Calculated properties

## β-Si3N4 [P63/m], As on N's site, 6h N site, charge +2, As relaxed off the site, like an interstitial beside a vacancy, no free-carrier scattering, 1e20 defects/cm³, averaged over directions
PBEsol (partly with r2SCAN force constants) + T-matrix and Boltzmann transport results
remark: the same calculation in r2SCAN missed its lab check on dopants that give free carriers; the defect's scattering is probably a little low; this method makes the pure crystal's conductivity far too high
added thermal resistivity at 300 K: 15 m K/kW